Calculated properties

At the harmonic transition-state theory on rev-vdW-DF2 level, the reaction MoH2(EtCp)2* → MoH2(cyclo[C(CHCH3)CHCHCHCH])(EtCp)* + H* on Mo(110) precovered with 9.1 NH per nm² (slab cell with a surface area of 1.75 nm²) (remark: this method missed its lab check on clean surfaces' barriers; the layer has a lower arrangement that the search missed; the layer rearranges into a higher form than its reference, and a lower one may exist; may be too fast, as any rise to the separated fragments isn't counted) shows a log10 γ (reaction probability per gas-phase collision with the surface, no blocking by the layer, 300 °C) of 0.0.